{"compound": "c-In₂O₃", "system": "N interstitial, charge +2, spin 1/2, about C1 symmetry, nucleus: In with 5 O at 2.08 to 2.20 Å, 3.49 Å from the atom with the most spin", "method": "r2SCAN on HSE06 geometries", "remark": "the isotropic part lacks core polarization", "indium-115 isotropic HFC constant [MHz]": 15.5, "¹¹⁵In dipolar hyperfine coupling T (A∥ = A_iso + 2T) [MHz]": 1.71}